Calculated properties

Ge3Si3N8 in No. 6, sulfur-on-nitrogen substitution (SN) (site 1 of 8), 1 in every 16 substituted
functional: PBE
a: 8.044 Å
b: 3.039 Å
c-axis lattice parameter: 8.141 Å
mean dopant–neighbour distance over the 3 closest atoms: 2.187 Å
volume change per atom: 6.134 %

Al6Ga2Te2Se3S3 in No. 156
functional: PET-OMat-S+D3(BJ) (machine-learned potential)
c44: 9.27 GPa
Γ-point frequency of the computational cell's topmost phonon branch: 453.4 1/cm
mixing enthalpy with respect to P3m1 Ga8Te2Se3S3 and P3m1 Al8Te2Se3S3: 6.459 meV/atom

LiAuAsCl in Pmmn, (010) surface, 9.5 Å film
functional: PBEsol
workfunction: 4.66 eV

B1 AgCl(001) surface, film 8.2 angstroms in thickness
functional: PBEsol
surface energy σ: 0.20 J m-2

PbF2 in P212121, (001) surface, 4.0 Å film
functional: PW91
electron affinity: 1.62 eV

orthorhombic BaCl2 in Pnma, neutral Cl vacancy (3-fold site), 24-atom cell, Cl-rich
functional: r2SCAN
energy of formation: 4.80 eV

Sr2TiRuO6 in No. 123, neutral missing oxygen atom (VO) (next to 2 Ru), calculated in a cell of 30 atoms
functional: PBE
average outward relaxation of the first-neighbor shell around the defect: -0.112 Å
maximum host-atom displacement: 0.229 Å

cubic CaF2, neutral missing calcium atom (VCa), calculated in a cell of 24 atoms
functional: PBE+D2
net μ_spin per cell: 2 μ_B
maximum atom-resolved spin moment: 0.181 μ_B

PdPt2Ni(110) surface in No. 47, film 4.5 angstroms in thickness
functional: PBE
workfunction: 5.35 eV

InSb3Te6, two-dimensional crystal
functional: PBEsol
remark: doubtful
E_vac − E_VBM: 4.92 eV

IrCo2Ni, (100) surface slab, approximately 10 Å in thickness, {100}-oriented in the parent tetragonal frame, rhodium in place of the outermost cobalt
functional: PBE
average nearest-neighbor distance ⟨dNN⟩: 2.500 Å
distance between the outermost atomic planes: 8.935 Å
distance from a substituent to the closest unsubstituted atom of the slab: 2.499 Å

perovskite KMgF3 in Pm-3m, Zn substituting for Mg, 1 in 7
functional: PBEsol
substitutional energy: 3.80 eV

LaLuO3 in No. 156, hafnium-on-lutetium substitution (HfLu), 1 in every 6 substituted
functional: PBE
a: 3.760 Å
c-axis lattice parameter: 6.008 Å
mean dopant–neighbour distance over the 4 closest atoms: 2.035 Å
volume change per atom: -0.026 %

MoP in P-6m2, (11-20) surface, 9.6 Å film
functional: PBE
remark: doubtful: it includes the strain energy of another functional's geometry
surface energy σ: 2.41 J m-2

In2PSb in No. 156, neutral antisite antimony on the indium sublattice (SbIn) (next to 3 P and 1 Sb), calculated in a cell of 36 atoms
functional: LDA
mean density of states in a window of roughly ±0.4 eV centred on EF: 0.091 states/eV per atom

InGaAlAs3 in Cm, neutral In-on-Al antisite (site 2 of 2), 36-atom cell, from the pure elements
functional: PET-OMat-S (machine-learned potential)
energy of formation: 0.58 eV

zinc-blende CdSe in F-43m, (110) surface, 6.6 Å film
functional: PBE
average nearest-neighbor distance ⟨dNN⟩: 2.635 Å
vertical distance between the film's topmost and bottommost nuclei: 4.708 Å
min. internuclear distance: 2.616 Å

HfNbTa4Si12 in I222
functional: SevenNet-l3i5 (machine-learned potential)
G_Hill: 85.38 GPa
modulus of elasticity (Hill average): 221.4 GPa
Γ-point frequency of the computational cell's topmost phonon branch: 392.7 1/cm
mixing enthalpy with respect to C222 HfTa2Si6 and C222 NbTa2Si6: -0.192 meV/atom
VRH Poisson's ratio: 0.296
aggregate compressional wave velocity VP: 5.985 km/s

CoCu(100) surface in No. 12, film 4.0 angstroms in thickness
functional: PBEsol
mean density of states in a window of roughly ±0.2 eV centred on EF: 0.929 states/eV per atom
spin polarization near EF: -63.66 %
maximum atom-resolved spin moment: 1.654 μ_B

AlTaO4 in C2/m, (001) surface, 12.4 Å film
functional: SevenNet-0 (machine-learned potential)
surface energy σ: 0.68 J m-2

Au4N3Br3 in No. 5
functional: SCAN
remark: doubtful: it includes the strain energy of another functional's geometry
ΔHf: 0.80 eV per atom

HfVS4 in No. 10
functional: PBE
magnetization M: 0.17 Bohr magnetons per atom

2H-WS2 in No. 194, two-dimensional crystal, number of layers: 2
functional: LDA
cleaving energy: 0.20 J m-2

bulk Janus 3R-MoSSe
functional: PBE+D3(BJ)
volume per atom: 18.4 Å³/atom